DFT results

- tetragonal Tl5Sb4Bi (I-4m2, #119): DFT-PBE mass per unit volume 7.134 g/cc, mean nearest-neighbor separation 2.954 Å, lattice constant a 4.835 Å, c-axis lattice parameter 34.21 Å, ⟨dNN⟩ (Tl site, 4-fold coordination) 2.962 Å
- trigonal SnSiC2 (P3m1, #156), P3m1 ordering, 12% unlike pairs: DFT-PBEsol mass per unit volume 5.424 g/cc, mean nearest-neighbor separation 1.984 Å, lattice constant a 3.323 Å, c-axis lattice parameter 21.88 Å